SiH<sub>2</sub>Cl<sub>2</sub> on Ta-ended bare θ-TaN(0001), coverage 1.12 per nm², intact by rev-vdW-DF2 (remark: the surface is metastable, as it has a lower form; at best metastable, as a reacted form is lower in r2SCAN+rVV10) => min. d(Si–Ta), adsorbate Si to surface Ta 2.54 Å
(dimethylamino)silane on clean Ta(110), coverage 0.81 per nm², intact by rev-vdW-DF2 (remark: at best metastable, as a reacted form is lower in r2SCAN+rVV10) => min. d(Si–Ta), adsorbate Si to surface Ta 2.64 Å